Simulation summary

Task: estimate the HSE06 result for a 2D sheet of ordered GeSe₀.₇₅Te₀.₂₅.
Answer: theoretical direct band gap 1.143 eV and harmonic mean of the directional hole effective masses 0.099 m0

Task: estimate the optPBE-vdW result for tetragonal Cu₂Se₄Sr (#88) ((001) biaxial strain, ε = +3.6%).
Answer: ΔE vs. the undeformed cell 8.022 meV atom⁻¹ and half-trace of the in-plane stress tensor (compression negative) 1.439 GPa

Q: What does r2SCAN give for orthorhombic potassium aluminate?
A: The conduction-band effective mass is 0.43 m0.

Task: estimate the PET-OMat-S (machine-learned potential) result for monoclinic ordered RuSi₀.₅Ge₀.₅ (#4) (remark: without LO-TO splitting).
Answer: highest Γ-point phonon frequency 409 cm-1

Q: What does PET-OMAD-S+D3(BJ) (machine-learned potential) give for CuInGeS4 (I-4)?
A: The shear modulus (VRH average) is 22.78 GPa, the Young's modulus (Voigt–Reuss–Hill average) is 58.69 GPa, the stiffness matrix element C11 is 65.52 GPa, the stiffness matrix element C12 is 28.54 GPa, the stiffness matrix element C13 is 41.39 GPa and the stiffness matrix element C33 is 64.71 GPa.

Q: What does MACE-MPA-0 (machine-learned potential) give for monoclinic C₂Mo₂N₄Nb₃V (#8)?
A: The shear modulus (VRH average) is 145.7 GPa, the Young's modulus (Voigt–Reuss–Hill average) is 383.5 GPa, the ν_VRH is 0.316, the longitudinal sound speed in the polycrystalline material is 8.274 km/s, the S-wave velocity of the polycrystalline material is 4.292 km/s and the Debye temperature (elastic) is 652.6 K.

Task: estimate the HSE06 result for tetragonal CuSb₃Ti₂ (#115) (+1.8% [100]/[001] shear strain).
Answer: DOS near EF (about ±0.2 eV) 0.382 states/eV per atom

Task: estimate the MACE-MPA-0 (machine-learned potential) result for rhombohedral BGa₄NP₄ (#160).
Answer: shear modulus (VRH average) 38.82 GPa, Young's modulus (Voigt–Reuss–Hill average) 101.0 GPa, stiffness matrix element C11 144.1 GPa, stiffness matrix element C12 63.93 GPa, stiffness matrix element C13 50.50 GPa and stiffness matrix element C33 144.3 GPa

Task: estimate the evGW0@r2SCAN result for trigonal BGaP₂ (#156) ((11-20) biaxial strain, ε = -0.8%).
Answer: theoretical E_gap 0.84 eV

Task: estimate the r2SCAN+SOC result for tetragonal AsLaPd₂Sb (#129).
Answer: E_form -1.02 eV atom⁻¹

Q: What does PBEsol give for Ba2Hg2PBiO (Cm) (remark: doubtful: the cells may differ in a second way, such as a distortion that only some of them made, so their differences needn't come from the stated change)?
A: The atomic volume is 28.7 Å^3/atom.

Task: estimate the LDA result for a 2D sheet of As₅P (remark: without LO-TO splitting).
Answer: highest Γ-point phonon frequency 365 cm-1

Q: What does r2SCAN give for tetragonal ordered Hf₀.₂₅Ti₀.₂₅Zr₀.₅TaGe (#99) (uniaxially strained by +2% along [100])?
A: The lattice parameter c is 14.66 Å, the ρ is 10.80 g/cc, the mean nearest-neighbour distance is 2.744 Å, the minimum distance from Hf to its nearest neighbors is 2.797 Å, the longest center-to-vertex distance in the Hf coordination polyhedron is 2.798 Å and the average transverse strain is -0.818 %.

Q: What does WC give for PtPd3Te2Se6 (P1) (remark: doubtful: it includes the strain energy of another functional's geometry)?
A: The E_form is -0.32 eV atom⁻¹.

Q: What does PBEsol give for tetragonal Ca₅In₄Sn (#123)?
A: The atomic volume is 27.3 Å^3/atom.

Q: What does r2SCAN give for orthorhombic F₅FrKMn (#47) (+1.8% [001]/[100] shear strain)?
A: The net spin moment is 0.00 μ_B/atom.

Q: What does rev-vdW-DF2 give for tetragonal AlAuO₂ (#122)?
A: The E_form is -1.75 eV atom⁻¹.

Task: estimate the HISS result for V3Co (Pm-3n) (+2% biaxial strain in the (110) plane, other dimensions held).
Answer: theoretical E_gap 0.00 eV

Task: estimate the optB88-vdW result for hexagonal ReSTe (#186).
Answer: E_form -0.05 eV atom⁻¹

Q: What does r2SCAN give for trigonal AlCoRh (#156) (remark: doubtful)?
A: The bulk modulus B is 159 GPa.

Task: estimate the PBEsol result for tetragonal Ag₃Ti₂ (#139) (pressure: 10 GPa).
Answer: net spin moment 0.23 μ_B/atom

Task: estimate the PBEsol result for tetragonal CoCr₈ (#139) (uniaxial [100] strain of +2.4%, laterally clamped).
Answer: DOS near EF (about ±0.2 eV) 0.997 states/eV per atom, degree of spin polarisation around EF 14.17 %, maximum site-projected spin moment 1.352 Bohr magnetons, ΔE vs. the undeformed cell 8.599 meV atom⁻¹ and uniaxial normal stress (compression negative) 10.01 GPa

Q: What does AM05 give for monoclinic CoScSi₂Ta (#12)?
A: The theoretical E_gap is 0.00 eV.

Q: What does PBEsol give for AgCu2Bi4 (R-3m)?
A: The atomic volume is 23.9 Å^3/atom.